Computed values

[r2SCAN+rVV10 shifted to the HSE06 gap] LiSr₂CeTe₄ (P2/m): static index of refraction (electronic only) = 2.44, clamped-ion dielectric permittivity ε(∞) = 5.95, real part of the complex refractive index at 589 nm = 2.65, Δn(λ → ∞) = 0.074, double refraction for 589 nm light = 0.104, direct absorption onset at α = 1 μm⁻¹ = 2.55 eV
[r2SCAN+rVV10 shifted to the HSE06 gap] Cs3RbMg2Cl8 (P-3m1): static index of refraction (electronic only) = 1.57, clamped-ion dielectric permittivity ε(∞) = 2.47, real part of the complex refractive index at 589 nm = 1.59, Δn(λ → ∞) = 0.023, double refraction for 589 nm light = 0.025, V-number = 50
[r2SCAN+U shifted to the HSE06 gap] BaSrFe₄O₈ (P-31m): static index of refraction (electronic only) = 1.95, clamped-ion dielectric permittivity ε(∞) = 3.82, real part of the complex refractive index at 589 nm = 2.01, Δn(λ → ∞) = 0.024, double refraction for 589 nm light = 0.031, V-number = 22
[r2SCAN shifted to the HSE06 gap] TbErO₂(O₂) (Cm): static index of refraction (electronic only) = 1.91, clamped-ion dielectric permittivity ε(∞) = 3.66, real part of the complex refractive index at 589 nm = 1.94, Δn(λ → ∞) = 0.143, double refraction for 589 nm light = 0.153, V-number = 50
[r2SCAN shifted to the HSE06 gap] Ag₅Cl₂F₃ (C2/m): static index of refraction (electronic only) = 2.02, clamped-ion dielectric permittivity ε(∞) = 4.07, real part of the complex refractive index at 589 nm = 2.11, Δn(λ → ∞) = 0.048, double refraction for 589 nm light = 0.079, direct absorption onset at α = 1 μm⁻¹ = 2.71 eV
[r2SCAN+U shifted to the HSE06 gap] Li₂V(CO₃)(PO₄) (P2₁): static index of refraction (electronic only) = 1.66, clamped-ion dielectric permittivity ε(∞) = 2.76, real part of the complex refractive index at 589 nm = 1.68, Δn(λ → ∞) = 0.109, double refraction for 589 nm light = 0.120, V-number = 41
[r2SCAN+rVV10 shifted to the HSE06 gap] K₄CePr₃S₈ (R-3m): static index of refraction (electronic only) = 2.01, clamped-ion dielectric permittivity ε(∞) = 4.04, real part of the complex refractive index at 589 nm = 2.06, Δn(λ → ∞) = 0.096, double refraction for 589 nm light = 0.111, V-number = 25
[r2SCAN+rVV10 shifted to the HSE06 gap] K₂SrBr₄ (Pbam): static index of refraction (electronic only) = 1.66, clamped-ion dielectric permittivity ε(∞) = 2.77, real part of the complex refractive index at 589 nm = 1.69, Δn(λ → ∞) = 0.005, double refraction for 589 nm light = 0.005, V-number = 38